Simulation summary

We ran GGA-PBEsol on an As-on-N substitution in wurtzite AlN (neutral charge state) and found that its on-site IFC of As (softest axis) is 20.6 eV/Å², its middle eigenvalue of the on-site force-constant matrix of As is 21.4 eV/Å² and its on-site force constant of As along the stiffest direction is 21.4 eV/Å².

When an As-on-Zn substitution in B4 ZnO (net charge +1 e) is calculated with HSE06 hybrid DFT, the on-site IFC of As (softest axis) is 19.4 eV/Å², the middle eigenvalue of the on-site force-constant matrix of As is 20.0 eV/Å² and the on-site force constant of As along the stiffest direction is 22.2 eV/Å².

We ran r2SCAN meta-GGA on As on In's site in ZnInGaO4 (space group R3m) (ordered model, charge +2) and found that its on-site IFC of As (softest axis) is 22.9 eV/Å², its middle eigenvalue of the on-site force-constant matrix of As is 28.5 eV/Å² and its on-site force constant of As along the stiffest direction is 28.5 eV/Å².

When an As-on-B substitution in zinc-blende BP (space group F4̄3m) (q = +1, spin S = 1/2) is calculated with HSE06 hybrid DFT (remark: from a small supercell, whose images affect the defect strongly), the on-site IFC of As (softest axis) is 20.7 eV/Å², the middle eigenvalue of the on-site force-constant matrix of As is 20.7 eV/Å² and the on-site force constant of As along the stiffest direction is 21.3 eV/Å².

When an As-on-Si substitution in beta-Si₃N₄ (relaxed off-site As, interstitial–vacancy-like configuration, defect charge -1) is calculated with r2SCAN meta-GGA, the on-site IFC of As (softest axis) is 17.2 eV/Å², the middle eigenvalue of the on-site force-constant matrix of As is 20.4 eV/Å² and the on-site force constant of As along the stiffest direction is 30.0 eV/Å².

We ran r2SCAN meta-GGA on an As-on-In substitution in wurtzite InN (space group P6₃mc) (net charge +2 e) and found that its on-site IFC of As (softest axis) is 26.5 eV/Å², its middle eigenvalue of the on-site force-constant matrix of As is 26.7 eV/Å² and its on-site force constant of As along the stiffest direction is 26.7 eV/Å².

We ran HSE06 hybrid DFT on an As-on-Al substitution in α-Al₂O₃ (space group R3̄c) (net charge +2 e) and found that its on-site IFC of As (softest axis) is 38.8 eV/Å², its middle eigenvalue of the on-site force-constant matrix of As is 42.0 eV/Å² and its on-site force constant of As along the stiffest direction is 42.0 eV/Å².

We ran HSE06 hybrid DFT on As at an interstitial site in cubic BN (net charge -1 e) (remark: from a small supercell, whose images affect the defect strongly) and found that its on-site IFC of As (softest axis) is 39.8 eV/Å², its middle eigenvalue of the on-site force-constant matrix of As is 50.8 eV/Å² and its on-site force constant of As along the stiffest direction is 53.6 eV/Å².

We ran r2SCAN meta-GGA on an As-on-Al substitution in zinc-blende AlP (net charge +2 e) and found that its As self-force constant (same in all directions) is 12.9 eV/Å².